Task: estimate the PBEsol result for Sc2Sn3N4 in P-3m1.
Answer: calculated VBM–CBM gap 0.00 eV

Task: estimate the HSE06 result for Zr8CoNiGa2 in #89.
Answer: calculated VBM–CBM gap 0.00 eV

Task: estimate the LDA result for Ba3W2O9 in R-3m.
Answer: calculated VBM–CBM gap 2.65 eV

Task: estimate the PBEsol result for Zr4AsSe5 in #12 (+2.4% equibiaxial strain in (001)).
Answer: calculated VBM–CBM gap 0.00 eV

Q: What does vdW-DF-cx give for Pb6Se5Te in #164?
A: The calculated VBM–CBM gap is 0.53 eV.

Task: estimate the HSE06 result for MnPt2Ni4 in #12.
Answer: calculated VBM–CBM gap 0.00 eV

Task: estimate the PBEsol result for TaVS5 in P-1.
Answer: calculated VBM–CBM gap 0.00 eV

Task: estimate the PBEsol result for MgTiAg4 in #65 (+1.5% axial strain along [100] at fixed cross-section).
Answer: calculated VBM–CBM gap 0.00 eV

Task: estimate the HSE06 result for Sb3P5O14 in #2.
Answer: calculated VBM–CBM gap 3.76 eV

Q: What does r²SCAN+rVV10 give for a sheet of ScCl3?
A: The calculated VBM–CBM gap is 4.38 eV.

Q: What does PBEsol give for SrSnZr2O6 in #146 (at 4 GPa)?
A: The calculated VBM–CBM gap is 2.53 eV.

Task: estimate the HISS result for HgCoC4N4Se4 in I-4.
Answer: calculated VBM–CBM gap 3.65 eV

Task: estimate the PBEsol+DMFT result for Fe3CoPtNi7 in Pmm2.
Answer: calculated VBM–CBM gap 0.00 eV

Q: What does M06-SX give for AsI2 in #2?
A: The calculated VBM–CBM gap is 2.11 eV.

Task: estimate the HSE06 result for V3Ta2Al in #123.
Answer: calculated VBM–CBM gap 0.00 eV

Q: What does HSE06 give for CaAgAsS4 in I-4 (I-4 order with 100% unlike pairs) (remark: doubtful: the cells may differ in a second way, such as a distortion that only some of them made, so their differences needn't come from the stated change)?
A: The calculated VBM–CBM gap is 3.02 eV.